[HSE06] CdMnCr4Se8 in F-43m: computed band gap = 1.15 eV
[HSE06] MnN in P-1: computed band gap = 1.62 eV
[HSE06] Sr3Nb2O8 in R-3m: computed band gap = 5.82 eV
[r2SCAN] MgHf in R-3m: computed band gap = 0.00 eV
[HSE06] Ni2Pt in Immm: computed band gap = 0.00 eV
[HSE06] rutile VO2 in P42/mnm: computed band gap = 1.87 eV [experimental value: VO2 (phase not stated): band gap = 0.6 eV (approximate value)]
[HSE06] Np(SeO3)2 in P21/c: computed band gap = 3.47 eV
[HSE06] Rb3Ce2NpS6 in C2/m: computed band gap = 2.07 eV
[HSE06] SrCaB2O5 in Pbca: computed band gap = 6.56 eV
[HSE06] LiEuVF6 in C2/c: computed band gap = 0.30 eV
[HSE06] CsHg3Cl7 in C2/m: computed band gap = 3.47 eV
[HSE06] SrAg3F6 in Cmmm: computed band gap = 1.43 eV
[r2SCAN] Zr2TaFe5B2 in P4/mbm: computed band gap = 0.00 eV
[HSE06] MgIn2(BO3)2 in P-1: computed band gap = 3.46 eV
[r2SCAN] MgZr2Ir5B2 in P4/mbm: computed band gap = 0.00 eV
[HSE06] Na2Ca3PaTe6 in C2/m: computed band gap = 2.25 eV